Simulation summary

Crystal & Functional & Remark & Result \\
\hline
a-Sn-Ga-O (cation ratio Sn:Ga = 79:21) & r2SCAN+rVV10 & a learned potential made the glass & harmonic specific heat at 500 K 0.463 kJ/(kg K); harmonic specific heat at 600 K 0.479 kJ/(kg K) \\
a-Zr-Pb-Ti-O (cation ratio Zr:Pb:Ti = 50:25:25) & r2SCAN+rVV10 & a learned potential made the glass & harmonic specific heat at 100 K 0.168 kJ/(kg K); harmonic specific heat at 150 K 0.249 kJ/(kg K); harmonic specific heat at 200 K 0.310 kJ/(kg K); harmonic specific heat at 250 K 0.355 kJ/(kg K); harmonic specific heat at 300 K 0.387 kJ/(kg K); harmonic specific heat at 400 K 0.428 kJ/(kg K) \\